[PBEsol] hcp-Hf symmetric tilt GB, GB plane (11-26), tilt axis [1-100] (remark: the same calculation in r2SCAN missed its lab check; a lower structure may exist): specific grain boundary energy = 0.810 J/m²
[PBEsol] low-cristobalite SiO2(101) (single-silanol coverage: 4.9 nm⁻²), band of the symmetric Ga-C stretch of CH3 bonded to Ga (mixed with the Ga-O stretch of O bonded to Ga and Si; motion of the slab's own bonds; 2 modes per cell) at the reacting site after the step O-H* + GaMe3 → O-GaMe2* + CH4, 1.6 nm² cell (remark: the product may have lower forms): mean bond length ⟨r⟩ of the stretching bonds = 1.941 Å
[LDA] Be/Ti co-doped rocksalt GaN with 4.17% Be and 4.17% Ti on the cation sites, stress-free, one quasi-random Ga44Be2Ti2N48 cell (remark: not checked against measurements): cell length a = 4.182 Å
[HSE06] AlN, Pd substituting for Al, charge +1, spin 1, about C3v symmetry, nucleus: Pd with 4 N at 2.00 to 2.05 Å, part of the defect and with the most spin (remark: transition-metal guests' couplings missed their lab check; the orbital term is left out, and may be large): Pd-105 anisotropic hf coupling b (A_parallel = a_iso + 2b) = 25.1 MHz